diamond-cubic germanium (Fd-3m), Sb-vacancy complex, at the measured lattice, charge -1, spin 1, about C3v symmetry, nucleus: Sb with 3 Ge at 2.66 Å, part of the defect, 3.36 Å from the atom with the most spin
functional: hybrid DFT (HSE06)
remark: the ground state is unsure; probably depends on the cell's size; the isotropic part lacks core polarization
isotropic ¹²¹Sb hyperfine coupling a: -31.0 MHz
axial ¹²¹Sb hyperfine coupling b (A∥ = a + 2b): 1.80 MHz